Computed values

At the r2SCAN+U level, triclinic Mn5Cr4O12 (P-1) shows a modulus of rigidity of 60 GPa and a Young's modulus of elasticity of 161 GPa.
At the DFT (r2SCAN) level, tetragonal Sr5Ga3 (I4/mcm) shows a modulus of rigidity of 13 GPa and a Young's modulus of elasticity of 33 GPa.
At the DFT (r2SCAN) level, orthorhombic PbAl4O7 (Pmn21) shows a modulus of rigidity of 34 GPa and a Young's modulus of elasticity of 84 GPa.
According to DFT (r2SCAN), Zr3TiN4 (R-3m) has a modulus of rigidity of 164 GPa and a Young's modulus of elasticity of 408 GPa.
According to DFT (r2SCAN), Pd4Cu (I4/m) has a modulus of rigidity of 54 GPa and a Young's modulus of elasticity of 146 GPa.
According to DFT (r2SCAN), triclinic NaSr2Au4 (P-1) has a modulus of rigidity of 13 GPa and a Young's modulus of elasticity of 36 GPa.
According to DFT (r2SCAN), monoclinic CaSc2Te4 (C2/m) has a modulus of rigidity of 22 GPa and a Young's modulus of elasticity of 54 GPa.
At the r2SCAN+rVV10 level, monoclinic K2PaF7 (C2/c) shows a modulus of rigidity of 16 GPa and a Young's modulus of elasticity of 44 GPa.
According to DFT (r2SCAN), trigonal LiAgGeF6 (P-31c) has a modulus of rigidity of 15 GPa and a Young's modulus of elasticity of 41 GPa.
According to DFT (r2SCAN), monoclinic IrGa2Si2 (C2/m) has a modulus of rigidity of 41 GPa and a Young's modulus of elasticity of 111 GPa.
At the DFT (r2SCAN) level, rhombohedral ScTiNi2Sn2 (R3m) shows a modulus of rigidity of 57 GPa and a Young's modulus of elasticity of 147 GPa.
At the r2SCAN+rVV10 level, rhombohedral SiTe (R3m) shows a modulus of rigidity of 39 GPa and a Young's modulus of elasticity of 89 GPa.
According to r2SCAN+U, cubic Cu6CoO8Cl (Fm-3m) has a modulus of rigidity of 53 GPa and a Young's modulus of elasticity of 144 GPa.
According to r2SCAN+rVV10, InAl3Sb4 (P-43m) has a modulus of rigidity of 29 GPa and a Young's modulus of elasticity of 74 GPa.
According to DFT (PBEsol), Ca3Au2Bi2 (Cmmm) has a modulus of rigidity of 20 GPa and a Young's modulus of elasticity of 53 GPa.
According to DFT (r2SCAN), monoclinic Ca2Cu2HfS5 (C2/m) has a modulus of rigidity of 33 GPa and a Young's modulus of elasticity of 84 GPa.
At the DFT (r2SCAN) level, tetragonal Sr2ZnIrO6 (I4/m) shows a modulus of rigidity of 41 GPa and a Young's modulus of elasticity of 112 GPa.
At the DFT (r2SCAN) level, monoclinic Ca2Nb2O7 (C2/m) shows a modulus of rigidity of 30 GPa and a Young's modulus of elasticity of 82 GPa.
At the DFT (r2SCAN) level, cubic Tb2RhIr (Fm-3m) shows a modulus of rigidity of 35 GPa and a Young's modulus of elasticity of 97 GPa.
According to DFT (r2SCAN), ZrTaSi (Pnma) has a modulus of rigidity of 100 GPa and a Young's modulus of elasticity of 250 GPa.
At the DFT (r2SCAN) level, cubic GaZr3N4 (Pm-3m) shows a modulus of rigidity of 121 GPa and a Young's modulus of elasticity of 311 GPa.
At the r2SCAN+U level, rhombohedral Ni2Mn3O8 (R-3m) shows a modulus of rigidity of 38 GPa and a Young's modulus of elasticity of 105 GPa.
At the DFT (r2SCAN) level, rhombohedral MgFe2PdO6 (R3) shows a modulus of rigidity of 84 GPa and a Young's modulus of elasticity of 220 GPa.
At the r2SCAN+U level, orthorhombic CsCuO2 (Cmcm) shows a modulus of rigidity of 13 GPa and a Young's modulus of elasticity of 34 GPa.
At the DFT (PBEsol) level, Heusler ScPd2In (Fm-3m) shows a modulus of rigidity of 44 GPa and a Young's modulus of elasticity of 119 GPa.
According to DFT (r2SCAN), tetragonal LaIr2Ge2 (P4/nmm) has a modulus of rigidity of 58 GPa and a Young's modulus of elasticity of 156 GPa.
At the DFT (r2SCAN) level, tetragonal Er2Mg2Rh (I4/mmm) shows a modulus of rigidity of 24 GPa and a Young's modulus of elasticity of 64 GPa.
At the DFT (r2SCAN) level, trigonal HfZr3C2 (P-3m1) shows a modulus of rigidity of 54 GPa and a Young's modulus of elasticity of 142 GPa.
According to r2SCAN+rVV10, xenotime-type ScAsO4 has a modulus of rigidity of 79 GPa and a Young's modulus of elasticity of 204 GPa.
According to DFT (r2SCAN), tetragonal YHfSn (P4/nmm) has a modulus of rigidity of 42 GPa.
At the r2SCAN+rVV10 level, AgZnInTe3 (Cc) shows a modulus of rigidity of 16 GPa and a Young's modulus of elasticity of 44 GPa.
Experiment gives CaGeO3 (perovskite, Pnma) a shear modulus of 109 GPa (isotropic aggregate value). At the DFT (r2SCAN) level, CaGeO3 wollastonite shows a modulus of rigidity of 41 GPa and a Young's modulus of elasticity of 107 GPa.